## SrScAgTe2Se in Cmc21
HSE results
remark: doubtful: it includes the strain energy of another functional's geometry
energy of mixing from SrScAgTe3 and SrScAgSe3 in the Cmcm structure: 15.25 meV/atom